compound, space group, case, functional, remark, result
amorphous oxide of In and Ga in the atomic ratio 2:1, -, "H atom (of a hydroxyl; nearest O at 0.978 and 2.07 Å; its O has Ga at 1.95 Å (which has 4 O), In at 2.33 Å (6 O), In at 2.34 Å (6 O)) at an O vacancy holding two H (charge +2; as one H on metal and a hydroxyl; the missing O was bonded to 4 In; nearest metals In at 2.1 Å, In at 2.2 Å, In at 2.5 Å, In at 2.6 Å and Ga at 3.6 Å)", LAK on r2SCAN geometries, "such values missed their lab check, which had only other elements; a learned potential made the glass", ²H quadrupole coupling constant C_Q 0.260 MHz; electric field gradient asymmetry parameter 0.06
CHCHN adsorbed on the (010) surface of NiSi with mixed Ni/Si termination (lattice parameters b < a < c), -, -, rev-vdW-DF2, -, net Bader charge of the adsorbate -2.06 e; ΔΦ (after minus before adsorption) at one adsorbate per 1.16 nm² -0.28 eV; highest harmonic vibrational frequency of the adsorbate 3028 cm-1
AlAs (F-43m) with O on 3.12% of the As sites (6.8×10²⁰ cm⁻³), -, "periodic array of neutral dopants, at the undoped r2SCAN lattice, site symmetry 3m, no spin-orbit coupling", DFT-r2SCAN, not checked against measurements, "calculated center of gravity of the minority-spin in-gap impurity band relative to the valence-band maximum 1.81 eV; calculated low-energy edge of the spin-minority impurity band (IB) in the forbidden gap, measured from the VB top 1.36 eV; calculated upper edge of the minority-spin impurity band in the gap, measured from the valence band maximum 1.93 eV; fractional occupancy of the in-gap impurity band in the minority-spin channel 0.0 %; in-gap IB weight on O (minority spin, ↓) 11 %; weight on the first coordination shell of O of the minority-spin impurity band (IB) within the bandgap 30 %"
amorphous oxide of In and Zn in the atomic ratio 1:2, -, "O atom (bonded to 2 In and 2 Zn; to 2 In and 1 Zn without the defect; 3.20 Å from the defect) at interstitial H (charge -1; as a hydroxyl; nearest metals Zn at 2.5 Å, Zn at 2.6 Å, Zn at 2.7 Å, Zn at 2.8 Å and Zn at 2.9 Å)", DFT-r2SCAN, "not checked against measurements; a learned potential made the glass; it may ionize in a larger cell; metals trap two of the electrons, and in HSE06 such forms are almost never as stable as charge +1; includes a lasting rearrangement of the glass; without the cell's charged background, about 0.2 eV higher per unit of positive charge; with the core hole its sign may differ", "initial-state O 1s core-level binding energy shift relative to the O average in the defect-free film 0.51 eV; O 1s BE shift (initial state only, same atom, defective minus pristine) 0.49 eV"
amorphous silicon oxycarbide with 9% C and no H (modelled as Si42C10O64), -, "reaction Si-C + HCl → Si-Cl + H-C of one molecule with one Si-C bond, at one 1.88 Å bond picked for a low transition state, with the attacked Si bonded to 2 O and 2 C, and the leaving C to 4 Si at angles of 87°, 109° and 139° to the bond, before the molecule comes", r2SCAN+rVV10, the glass is a bond-switching model, attacked-Si Bader charge 3.02 e; AIM charge on the departing carbon atom -2.75 e
"interstitial H near the SiO2/Si0.5Ge0.5(001) interface, with the Si0.5Ge0.5 strained to Si", -, "amorphous SiO2 layer, 0.6 Å away from interface 1, bonded to 1 silicon atom(s) when the charge is +1 and 1 when it is -1", DFT-HSE06, one site in one model; shallow levels aren't counted; includes a wider rearrangement of the stack; its rebonding leaves an atom further out short of a bond, stable charge state at the VBM of Si0.5Ge0.5 1 e; stable charge state at the CBM of Si0.5Ge0.5 -1 e
diamond (space group Fd-3m) doped with 3.12 at.% substitutional aluminum on carbon sites (5.5×10²¹ atoms/cm³), -, "neutral dopants in a periodic supercell, undoped r2SCAN lattice parameters", DFT-r2SCAN, not checked against measurements, calculated bandgap variation arising from impurity-induced lattice strain alone -0.130 eV
"α-AlF3(01-12), five-coordinated site", -, "ligand transfer F* + HBr → Br* + HF, which hands Br to a top Al atom (originally bonded to 5 F), A = 1.92 nm² per surface cell", r2SCAN+rVV10, not checked against measurements; the ligand ends on another atom, energy of the separated products relative to the most strongly bound state found 1.67 eV
transition state of the gas-phase protolysis WO2Cl2 + CH3CH(CH3)OH → WO2(CH3CH(CH3)O)Cl + HCl, -, on the singlet potential energy surface, ωB97X-D3(BJ), -, H-Cl distance (forming bond) 1.46 Å; H–Cl Mayer bond order (forming bond) 0.64
bare rutile SnO2(110), -, "ordered monolayer of the phosphonic acid C11H25O4P (R-PO(OH)2 → RPO3H* + H*, R = 11-hydroxyundecyl, H* on a surface anion), surface density 4.66 molecules per nm², 2 in each cell", optB88-vdW on rev-vdW-DF2 geometries, "this kind of calculation missed its lab check; sensitive to the slab's thickness; such changes were mostly too negative; not every molecule is bonded to the surface; a proton has passed between the heads, so the equation gives their average form", Φ_coated − Φ_uncoated (step in E_vac at zero band bending) -1.01 eV
3C-SiC (F-43m) with In on 6.25% of the C sites (3.0×10²¹ cm⁻³), -, "periodic array of neutral dopants, at the undoped r2SCAN lattice, no spin-orbit coupling", TASK on r2SCAN geometries, not checked against measurements; the valence band edge is ill-defined, "calculated E − E_VBM of the second-lowest minority-spin impurity band in the gap, band average 1.73 eV; calculated second-lowest minority-spin in-gap impurity band bottom relative to the VBM 1.27 eV; calculated top of the second-lowest minority-spin impurity band in the band gap, measured from the valence-band maximum 2.17 eV; filling fraction of the second-lowest in-gap impurity band in the minority-spin channel 62 %; In character of the second-lowest minority-spin in-gap impurity band 32 %; projection of the second-lowest minority-spin in-gap impurity band onto the atoms adjacent to In 24 %"
4H-SiC, P63mc, "Al on Si's site next to interstitial O, in its lowest form at each charge", DFT-HSE06, not checked against measurements, "lowest principal value of the elastic dipole tensor for q = +1, E_F = E_VBM (positive = expansive) 10.8 eV; median eigenvalue of P_ij for q = +1 and E_F = E_v (positive = lattice expansion) 15.0 eV; elastic dipole tensor, max. principal value (q = +1, E_F at VBM, > 0 for expansion) 28.9 eV"